Crystal & Symmetry & System & Functional & Remark & Result \\
\hline
Ru2Al3 & I4/mmm & interstitial O, most stable site, O next to 3 Al and 1 Ru & DFT (r2SCAN) & - & smallest ħω of the three localized O modes in a rigid host lattice 47 meV; intermediate ħω of the three localized O modes in a rigid host lattice 54 meV; ħω_max of the three O modes (fixed host) 90 meV \\
monoclinic HfO$_2$ & P2$_1$/c & Cu$_{\mathrm{Hf}}$ center, net spin 1 μB at charge 0 and 2 μB at charge -1, in a metastable form at charge -1 & DFT (r2SCAN) & the same atoms are lower as another defect; a lower electronic state was found; the host also self-traps holes; such energies were too low in their lab check & vertical photoionization energy for hole emission from charge state 0 1.93 eV \\